Simulation summary

Task: estimate the DFT (r2SCAN) result for HfZrNbN3 (Imm2) (+1.6% isotropic strain within the (001) plane).
Answer: density of states within about 0.2 eV of the Fermi level 0.333 states/eV per atom